First-principles data

crystal & space group & functional & remark & combined area of the spin-up and spin-down Fermi surfaces [Å⁻²] & vF (Fermi-surface average) [×10⁵ m/s] & N(EF) [states/(eV atom)] \\
\hline
CaPt5 & P6/mmm & TASK & not checked against measurements & 25.7 & 6.54 & 0.480 \\
In3Mg & Pm-3m & RPBE & not checked against measurements & 31.1 & 13.9 & 0.381 \\
A15 AlNb3 & - & LAK & not checked against measurements; the lattice has imaginary phonons at 295 K in one or more functionals & 41.4 & 3.00 & 1.76 \\
MoP & P-6m2 & RPBE & not checked against measurements & 27.0 & 6.53 & 0.409 \\
LiNi2Si & Fm-3m & PBEsol & not checked against measurements & 48.9 & 6.19 & 0.546 \\
CrB-type BV & Cmcm & HSE06 & not checked against measurements & 21.1 & 5.68 & 0.219 \\
B2 BeNi & - & r2SCAN+SOC & not checked against measurements; the lattice has imaginary phonons at 295 K in one or more functionals & 40.0 & 6.61 & 0.606 \\
Cr3Si-type Mo3Si & - & LAK & not checked against measurements & 32.1 & 6.81 & 0.436 \\